Simulation summary

crystal; system; functional; remark; adsorption energy for molecular (undissociated) adsorption, negative if favorable [eV]
amorphous SiO2 with 4.1 OH per 100 Å² of surface; (diethylamino)trimethylsilane adsorbed, 1.45 nm² cell; ωB97M-V//r2SCAN+rVV10; "not checked against measurements; one patch of a glass that a learned potential made; the slab has a lower form"; -1.01